Calculated properties

Q: What does HSE06 hybrid DFT give for a Mn substitutional on Zr in m-zirconia (charge +2, spin 1/2, about C1 symmetry, nucleus: O with 1 Mn at 2.00 Å and 3 Zr at 2.21 to 2.64 Å, 2.0 Å from the atom with the most spin) (remark: the ground state is unsure; may be spin-contaminated)?
A: The principal ¹⁷O hyperfine value (smallest in size) is -6.75 MHz, the principal ¹⁷O hyperfine value (middle in size) is 18.7 MHz, the principal ¹⁷O hyperfine value (largest in size) is 34.0 MHz and the core-polarization part of the isotropic ¹⁷O hyperfine coupling is -12.2 MHz.

Q: What does r2SCAN meta-GGA give for an In atom (bonded to 5 O; 3.70 Å from the defect) at interstitial H (charge +1; as a hydroxyl; nearest metals Zn at 2.4 Å, Zn at 2.4 Å, Zn at 2.5 Å, Zn at 2.6 Å and In at 2.8 Å) in non-crystalline In-Zn oxide of metal composition In:Zn = 1:2 (remark: such values missed their lab check, which had only other elements; a learned potential made the glass)?
A: The quadrupole coupling C_Q of ¹¹⁵In is -201 MHz and the field-gradient asymmetry η is 0.82.

Q: What does HSE06 on r2SCAN geometries give for a Ga atom (bonded to 5 O at 1.86 to 2.07 Å) in a-In–Ga–Zn–O with cation ratio In:Ga:Zn = 2:3:1 (quenched structure 6, no defects) (remark: such values missed their lab check; a learned potential made the glass)?
A: The quadrupole coupling C_Q of ⁷¹Ga is 12.5 MHz.

Q: What does RPBE give for bulk diffusion of H in Al (remark: the same calculation in r2SCAN missed its lab check)?
A: The migration barrier of the interstitial H is 0.18 eV.

Q: What does LAK ΔSCF on r2SCAN geometries give for an O atom (neighbours Zn at 1.89 Å (which has 4 O), Zn at 1.91 Å (4 O), Ga at 2.15 Å (4 O), In at 2.44 Å (4 O); 3.12 Å from the defect) at an O vacancy holding one H (charge -1; as H on metal; the missing O was bonded to 1 In, 1 Ga and 2 Zn; nearest metals Zn at 1.9 Å, Zn at 2.0 Å, Ga at 2.0 Å, In at 2.2 Å and Zn at 2.8 Å) in a-In–Ga–Zn–O with cation ratio In:Ga:Zn = 1:3:6 (remark: not checked against measurements; a learned potential made the glass; it may ionize in a larger cell; metals trap two of the electrons, and in HSE06 such forms are almost never as stable as charge +1; without the cell's charged background, about 0.2 eV higher per unit of positive charge)?
A: The core-level O 1s binding-energy shift (relative to its element's mean in the defect-free film) is -1.34 eV.

Task: estimate the DD-PBE0 on HSE06 geometries result for a Zr vacancy defect in zirconium silicate (ZrSiO4) in I4_1/amd, #141 (charge -1, spin 1/2, about C1 symmetry, nucleus: O with 1 Si at 1.63 Å and 2 Zr at 2.13 to 2.34 Å, 2.76 Å from the atom with the most spin) (remark: this charge is never the stable one; the state is in doubt; the sign means little, as η is near 1).
Answer: quadrupole coupling eQVzz/h of ¹⁷O 2.81 MHz

Task: estimate the binary-encounter-Bethe (BEB) theory on G0W0 levels//ωB97X-D3(BJ) result for gaseous CHI (name: iodomethylene) (remark: not checked against measurements; a ground state's spin is unsure).
Answer: total electron-impact ionization cross section at 10 eV 0.150 Å², total electron-impact ionization cross section at 12 eV 0.717 Å², total electron-impact ionization cross section at 15 eV 2.09 Å², total electron-impact ionization cross section at 20 eV 4.01 Å², total electron-impact ionization cross section at 30 eV 6.36 Å² and total electron-impact ionization cross section at 50 eV 7.81 Å²

Q: What does LDA on r2SCAN+rVV10 geometries give for a shorted capacitor of polar (Pca21) Hf0.5Zr0.5O2 (001) between W(110) electrodes (8 cation planes thick, ordered alloy, bcc W strained to fit the film, abrupt single-domain model, polarization counted from cubic fluorite, with Mg in place of all the outermost cations and 1 O removed for each outermost cation at its top interface, polarized toward the top interface) (remark: not checked against measurements; the film became distorted at an interface)?
A: The shift of the top interface's electron barrier from the stoichiometric interface's is 0.27 eV.

Q: What does RPBE//rev-vdW-DF2 give for the reaction Al(CH3CH(CH2)CH3)(Me-amd)* → Al(CH3CH(CH2)CH3)* + Me-amd* on Al-terminated Ni2Al3(10-11) (Me-amd: N,N'-dimethylacetamidinate) (remark: this method puts whole depositions too far uphill)?
A: The reaction energy (each species adsorbed separately) is -0.54 eV.

Q: What does LAK on r2SCAN geometries give for an O atom (bonded to 3 Ga; 2.82 Å from the defect) at an O vacancy with one H 2.4 Å away (charge -1; as H on metal; the missing O was bonded to 3 Ga; the metals nearest to the vacant site are Ga at 1.5 Å, Ga at 1.7 Å, Ga at 2.1 Å, Ga at 3.1 Å and Zn at 3.4 Å) in amorphous Ga-Zn oxide (Ga:Zn = 5:1) (remark: such values missed their lab check; a learned potential made the glass; metals trap two of the electrons)?
A: The quadrupole coupling C_Q of ¹⁷O is 4.84 MHz.

Q: What does harmonic transition-state theory on rev-vdW-DF2 give for SiH2I2* → SiHI2* + H* on Ru/Si-terminated RuSi(110) (CsCl-type) with 12.3 O per nm² already adsorbed (supercell area of 0.97 nm²) (remark: this method missed its lab check on clean surfaces' barriers; the surface itself rearranges; the layer rearranges into a lower form than its reference; it may split as it lands; the layer has a lower arrangement that the search missed; counts from the reactant's rearranged layer; the search may have missed a lower arrangement of the layer; may include a further rebuilding of the surface)?
A: The log10 of the forward rate constant in s⁻¹ (200 °C) is 2.8, the log10 of the forward rate constant in s⁻¹ (300 °C) is 4.4 and the log10 of the forward rate constant in s⁻¹ (400 °C) is 5.6.

Task: estimate the r2SCAN+rVV10 result for the band of the symmetric Si-C stretch of CH3 bonded to Si (mixed with the symmetric Si-O stretch of O bonded to two Si; one mode per cell) at the reacting site after the step O-H* + SiMe3(NMe2) → O-SiMe3* + HNMe2 on α-quartz SiO2(0001) with 9.7 geminal silanols per nm² (1.4 nm² cell) (remark: the product may have lower forms).
Answer: mean length of the stretching bonds 1.858 Å and Cartesian force constant between the bond's two atoms (along the bond) 15.4 eV/Å²

Q: What does r2SCAN+rVV10 give for an F atom (in C5HF6O2; bonded to C; one of 6 alike) of reacted hexafluoroacetylacetone (enol) (split into C5HF6O2 (on Y) and H (on O)) on hydroxylated bixbyite Y2O3(111) substrate with 3.1 × 10¹⁴ bridging OH groups/cm² (θ = 0.52 nm⁻²) (remark: other products may be lower)?
A: The bond length F-C is 1.34 Å and the height above the adsorbate-free surface's top heavy atom is 3.8 Å.

Task: estimate the LAK on r2SCAN geometries result for an O atom (bonded to 3 In; to 3 In and 1 Zn without the defect; 3.07 Å from the defect) at an O vacancy holding two H (charge 0; as two H on metals; the missing O was bonded to 2 In and 2 Zn; nearest metals Zn at 2.1 Å, In at 2.3 Å, In at 2.5 Å, In at 3.0 Å and Zn at 3.3 Å) in non-crystalline In-Zn oxide of metal composition In:Zn = 2:1 (remark: such values missed their lab check; a learned potential made the glass; includes a lasting rearrangement of the glass).
Answer: quadrupole coupling C_Q of ¹⁷O 4.75 MHz

Task: estimate the HSE06 on r2SCAN geometries result for BP:Be (F-43m, N_Be = 6.7×10²⁰ cm⁻³, 1.56% of B sites) (periodic charge-neutral doping, pristine r2SCAN lattice constants, SOC not included) (remark: not checked against measurements).
Answer: Fermi level below the valence band edge (undoped host with as many holes in jellium) 0.234 eV

Q: What does HSE06 on r2SCAN geometries give for an O atom (bonded to 4 In at 2.19 to 2.22 Å) in a-In–Ga–Zn–O with cation ratio In:Ga:Zn = 4:1:1 (quenched structure 5, no defects) (remark: such values missed their lab check; a learned potential made the glass)?
A: The quadrupole coupling C_Q of ¹⁷O is 3.98 MHz.